Calculated properties

tetragonal BaHgSe2 (I4/mcm, #140) by r2SCAN+rVV10 → formation energy -1.32 eV/atom
orthorhombic Fe2N (Pnnm, #58) by r²SCAN → bulk modulus 169 GPa; vs measured: Fe2N (ζ, Pbcn): bulk modulus = 162 GPa
(511) orthorhombic Ti2Ir2PtZn surface (Cmmm, #65) by r²SCAN → surface energy 1.84 J/m2
monoclinic MgMo2O7 (P21/c, #14) by DD-r2SCANH with spin-orbit coupling → excess of the least direct gap over the band gap by DD-r2SCANH 0.00 eV
monoclinic Sr11CaSi4Se10 (P21/m, #11) by r²SCAN → formation energy -1.89 eV/atom
orthorhombic Nb2Mo2O11 (Pmn21, #31) by r²SCAN → net magnetic moment 0.00 μB/atom
defect chalcopyrite CdAl2Te4 (I-4, #82) by HSE → calculated least direct gap 2.57 eV
tetragonal PtZrO4 (P-421m, #113) by r²SCAN → volume 11.9 Å³/atom